Calculated properties

Crystal & Symmetry & System & Method & Remark & WF [eV] \\
\hline
tetragonal PtPb$_{4}$ & P4/nbm, no. 125 & (1 0 0) facet, 13.4 Å slab & r²SCAN & - & 3.89 \\
cubic Fe$_{3}$Si & Fm-3m, no. 225 & (1 1 0) facet, 3.9 Å slab & GGA-PBE & - & 4.57 \\
tetragonal ordered Zn$_{0.5}$Cd$_{0.5}$O & P4/mmm, no. 123 & (1 1 0) facet, 6.9 Å slab & PBEsol+D4 & - & 4.79 \\
LaC$_{2}$ & - & (001) thin film, thickness ~13 Å, I replacing the outermost C atoms & GGA-PBEsol & - & 2.86 \\
eta-AuSn$_{4}$ & Ccce, no. 68 & (0 0 1) facet, 9.8 Å slab & GGA-PBE & - & 4.31 \\
tetragonal Ca$_{2}$CuO$_{2}$Cl$_{2}$ & I4/mmm, no. 139 & (1 0 0) facet, 5.7 Å slab & r²SCAN & - & 4.71 \\
1T-TiSe$_{2}$ & - & freestanding sheet, 2-layer stack & GGA-PBEsol & - & 5.40 \\
monoclinic Ti$_{3}$CN$_{2}$ & C2/m, no. 12 & (1 0 0) facet, 4.5 Å slab & GGA-PBEsol & - & 3.86 \\
rhombohedral RuCuAl$_{4}$ & R-3m, no. 166 & (11-20) facet, 6.1 Å slab & vdW-DF2 & - & 4.21 \\
Pd2GeSi & Pmn21 & (100) surface, 7.0 Å film & LDA & - & 4.84 \\
Fe3CoB2 & Fmm2 & (110) surface, 5.4 Å film & GGA-PBE & - & 4.28 \\
rhombohedral InCu$_{3}$O$_{2}$ & R-3m, no. 166 & (0001) facet, 9.7 Å slab & BLYP & doubtful & 4.29 \\